Computed values

* Ga(001)/Ga₂Te₅(101) interface: r²SCAN+rVV10 with HSE06 band edges (remark: this method failed a lab check: a barrier's change between two metals on one substrate) n-type SBH 0.60 eV, p-type SBH 0.90 eV
* ZrGa on an AlN(0001) substrate: r²SCAN with HSE06 band edges (remark: this method failed its lab check) n-type SBH 2.44 eV, p-type SBH 3.17 eV